Calculated properties

According to PBEsol, Si diffusion along the Σ13 symmetric tilt grain boundary of bcc Mo with boundary plane (431) and tilt axis [-111] (remark: the same calculation in r2SCAN missed its lab check) has a substitutional Si energy relative to the most stable Si site there of 0.00 eV, a relative stability of the Si_Mo–V_Mo pair (energy above the most stable Si state there) of 1.52 eV and an excess energy of interstitial or interstitialcy Si over the most favorable Si state there of 1.08 eV.

At the r2SCAN level, Si diffusion along the fcc Al Σ3[1-10](111) STGB (remark: this method missed its lab check) shows a substitutional Si energy relative to the most stable Si site there of 0.00 eV, a relative stability of the Si_Al–V_Al pair (energy above the most stable Si state there) of 0.61 eV and an excess energy of interstitial or interstitialcy Si over the most favorable Si state there of 2.40 eV.